Computed values

1. MgAu₅As (space group P4/mmm, #123): DFT (LDA) mean density of states in a window of roughly ±0.4 eV centred on E_F 0.368 states/eV per atom
2. Fr2GeAs2 (space group Ibam): PET-MAD-S 1.6 (machine-learned potential) G_VRH 8.47 GPa, Hill-averaged Young's modulus 21.62 GPa, Poisson's ratio ν_H in the Hill approximation 0.277, v_L (polycrystal) 2.165 km/s, transverse elastic wave velocity in the polycrystal 1.203 km/s, θ_D^el 118.7 K
3. LaTaN2O (space group P21/m), Ge substituting for N (4-fold site), 1 in 12: DFT-PBEsol total spin moment m_s of the cell 1 Bohr magnetons, largest on-site spin moment 0.261 Bohr magnetons
4. Ta₂WMoS₈ (space group P3m1, #156), neutral Mo antisite on the Ta site (Mo_Ta) (site 1 of 2), cell size N_atoms = 48: r2SCAN+SOC mean density of states in a window of roughly ±0.4 eV centred on E_F 0.287 states/eV per atom
5. Pt₄NiAl₂Co₃ (space group Amm2, #38): DFT-r2SCAN v_L (polycrystal) 4.804 km/s, transverse elastic wave velocity in the polycrystal 2.475 km/s, θ_D^el 348.5 K
6. CaMgY₂, thin film exposing the (110) face, thickness t ≈ 8 Å (ordered-cell indices): DFT-PBEsol mean density of states in a window of roughly ±0.2 eV centred on E_F 1.534 states/eV per atom
7. Nb₄ZnSnC₂ (space group P6̄m2, #187), neutral Sn antisite on the Nb site (Sn_Nb) (site 1 of 2), 32 atoms per supercell, pure elements as reference: DFT-PBEsol defect formation enthalpy ΔH_f 4.40 eV
8. CsCu₃O₂ (space group P3̄m1, #164), Pt incorporated on the Cu sublattice (Pt_Cu), x_Pt = 5.56%: SCAN+rVV10 (remark: doubtful) total spin moment m_s of the cell 0.999 Bohr magnetons
9. magnesium acetylide (MgC₂) (space group P4₂/mnm, #136), (100) surface, 3.9 Å thick layer: HISS ionization potential (IP) 8.12 eV
10. WS₂O (space group Cmme, #67): DFT-HSE06 (remark: doubtful: it relaxed to a cell whose proportions differ from the given one's by over 8%) E_mix (ref. WO₃ and WS₃, both P4/nmm) -14.46 meV atom⁻¹
11. Cr5Fe3 (space group Cmmm): EV93 net magnetization 0.81 μB/atom
12. CaYRh₄Sn₂ (112̄0) (space group P6̄m2, #187), 6.7 Å thick layer: HSE12 WF 3.75 eV
13. Cs2AsF5 (space group I4mm), (100) surface, 16.5 Å film: DFT-HSE06 ionization potential (IP) 7.04 eV
14. MgLaCuAsP (space group Cm, #8): AM05 (remark: doubtful) m_e* 0.48 mₑ
15. W2MoGe2Si4 (space group I4mm): r2SCAN+SOC (remark: doubtful: it includes the strain energy of another functional's geometry) heat of formation -0.19 eV atom⁻¹
16. copper sulphate (CuSO₄) (space group P2₁/m, #11), 2D sheet, 1-layer-thick film: r2SCAN+D3(BJ) (remark: not the ground state) ionization potential (IP) 7.73 eV